Simulation summary

- alpha-copper(II) orthovanadate [P-1]: r2SCAN+U (remark: without scattering by spins) κL along a at room temperature (BTE, r2SCAN+U) 4.55 W/(m·K), κ_lat,b (300 K, BTE, r²SCAN+U) 2.49 W/(m·K), κph ∥ c (300 K, BTE, r2SCAN with Hubbard U) 3.88 W/(m·K), largest eigenvalue of κ_lat (r2SCAN+U, phonon BTE, T = 300 K) 5.89 W/(m·K), average lattice thermal conductivity of the isotopically pure crystal at room temperature (BTE, r2SCAN+U) 3.79 W/(m·K)